First-principles data

Formula  Symmetry  Functional  Result
Pd4Mg4Y3  Immm  DFT (r2SCAN)  Y 4d electron count per atom (filled states) 2.1; occupied Y 4d band center relative to the Fermi level -2.16 eV; Pd 4d electron count per atom (filled states) 9.5; occupied Pd 4d band center relative to the Fermi level -3.39 eV
U3O8(OH)2  P-1  DFT (r2SCAN)  U 6d electron count per atom (filled states) 1.6; normalized first moment of the occupied U 6d projected density of states about the VBM -3.12 eV; U 5f electron count per atom (filled states) 2.5; normalized first moment of the occupied U 5f projected density of states about the VBM -1.75 eV; O 2p electron count per atom (filled states) 4.5; normalized first moment of the occupied O 2p projected density of states about the VBM -2.26 eV
Rh8YLa3  R3m  DFT (r2SCAN)  Rh 4d electron count per atom (filled states) 8.3; occupied Rh 4d band center relative to the Fermi level -2.37 eV
C17H14NOP  P-1  r²SCAN+rVV10  C 2p electron count per atom (filled states) 2.9; normalized first moment of the occupied C 2p projected density of states about the VBM -4.81 eV; H 1s electron count per atom (filled states) 0.7; normalized first moment of the occupied H 1s projected density of states about the VBM -5.99 eV; P 3p electron count per atom (filled states) 2.8; normalized first moment of the occupied P 3p projected density of states about the VBM -2.87 eV